Computed values

[PBEsol ΔSCF on r2SCAN+rVV10 geometries] pristine GaN(10-10), surface Ga atom (bonded to 3 N, and to O of the adsorbate; level with the adsorbate-free surface's top heavy atom) beside intact adsorbed AlMe2(OiPr), adsorption density 1.01 nm⁻² (remark: its lab check passed, but had no case like this; at best metastable, as a reacted form is lower): Ga 2p3/2 binding energy shift relative to the substrate peak = 0.15 eV